DFT results

IrScSi3 (No. 107) | DFT (PBEsol) | D(E) averaged from about 0.2 eV below to about 0.2 eV above E_F 0.322 states/eV per atom